Simulation summary

OFR2 run on LuNaS₂ (R3̄m), biaxially strained by +3% in the (0001) plane finished: strain energy = 15.09 meV per atom, half-trace of the in-plane stress tensor (compression negative) = 3.657 GPa